## monoclinic ordered PbS0.2Te0.8 (space group No. 12)
r2SCAN-L results
calculated VBM–CBM gap: 1.0 eV

## L12 Al3Zr (space group No. 221), Ta atom occupying a Zr lattice site, 1 in 8
r²SCAN results
mean density of states in a window of roughly ±0.4 eV centred on E_F: 0.425 states/eV per atom

## hexagonal CSiV2 (space group No. 194), neutral Si vacancy, 32-atom cell, from the pure elements
PBEsol results
E_form: 1.9 eV

## hexagonal PdNi5 intermetallic (space group No. 189), (10-10) surface, 7.5 Å film
HSE12s results
remark: doubtful
work function: 4.0 eV

## monoclinic lanthanum yttrium scandium oxide (LaY3Sc4O12) (space group No. 6), Hf atom occupying a Sc lattice site (site 1 of 2), 1 in 8
PBEsol results
calculated maximum gap around the Fermi energy: 4.304 eV
calculated ε(lowest unoccupied) − ε(highest occupied): 0.000 eV

## hexagonal zirconium tungsten molybdenum sulfide (ZrWMo2S8) (space group No. 187), Cr atom occupying a Mo lattice site, 1 in 6
PBEsol+DMFT results
max. long-lived d moment (PM state): 0.128 Bohr magnetons
largest instantaneous d-shell magnetic moment: 1.951 Bohr magnetons

## tetragonal AgB2CuS4 (space group No. 82)
HLE17 results
electron effective mass m*: 0.58 m_e

## SnTeS4 (space group P2/m), sheet, 4 layers
r2SCAN+D3(BJ) results
cleavage energy: 0.3 J/m²